{"formula": "SrHfPt", "sg": "P4/nmm, no. 129", "case": "(102) surface plane, Pt termination above Sr and Hf", "xc": "r2SCAN meta-GGA", "surface relaxation Δz of the outer Pt atoms (relative to the slab center, outward positive) [Å]": -0.29}